Simulation summary

HSE06+D3 run on CeIn3 (Pm-3m) (remark: in its own antiferromagnetic order) finished: net spin moment = 0.00 Bohr magnetons per atom
RPBE run on rutile FeF2 (P42/mnm) (remark: in its own antiferromagnetic order) finished: net spin moment = 0.00 Bohr magnetons per atom [lab value: FeF2 (amorphous): saturation moment per atom = 1.3 μB (film, approximate; saturated at high field, below 21 K, magnetization)]
RPBE run on TmNi2B2C (I4/mmm) (remark: 4f moments left out) finished: net spin moment = 0.00 Bohr magnetons per atom
optB88-vdW run on cubic perovskite KNiF3 (remark: in its own antiferromagnetic order) finished: net spin moment = 0.00 Bohr magnetons per atom
revPBE+D3 run on GdRh2Si2 (I4/mmm) (remark: in its own antiferromagnetic order) finished: net spin moment = 0.00 Bohr magnetons per atom
rev-vdW-DF2 run on γ′-Fe4N (Pm-3m) finished: net spin moment = 1.93 Bohr magnetons per atom [lab value: saturation moment per atom = 1.8 μB]
r2SCAN+D3 run on Mn7SiO12 (I41/acd) (remark: D3 may have made this false) finished: net spin moment = 1.45 Bohr magnetons per atom
vdW-DF3-opt2 run on Ti3GeC2 MAX phase finished: net spin moment = 0.00 Bohr magnetons per atom